Simulation summary

formula, space group, case, functional, remark, result
AlN, P63mc, "wurtzite structure, in tension along [2-1-10], other stresses relaxed", HSE06 on r2SCAN geometries, on a coarse k-mesh that may miss the band edges, band gap at the r2SCAN maximum stress 4.26 eV
elemental silicon, Fd-3m, "ordered substitutional alloy with B occupying 1/32 of the Si sites, neutral Si31B cell of symmetry I-43m, in tension along [111], other stresses relaxed", DFT-r2SCAN, on a k-mesh that may miss the band edges, "theoretical band gap at 0% tensile strain (highest occupied to lowest unoccupied level, zero if the solute adds carriers) 0.00 eV; theoretical band gap at 1% tensile strain (highest occupied to lowest unoccupied level, zero if the solute adds carriers) 0.00 eV; theoretical band gap at 2.5% tensile strain (highest occupied to lowest unoccupied level, zero if the solute adds carriers) 0.00 eV; theoretical band gap at 5% tensile strain (highest occupied to lowest unoccupied level, zero if the solute adds carriers) 0.00 eV; theoretical band gap at 7.5% tensile strain (highest occupied to lowest unoccupied level, zero if the solute adds carriers) 0.00 eV; theoretical band gap at 10% tensile strain (highest occupied to lowest unoccupied level, zero if the solute adds carriers) 0.00 eV"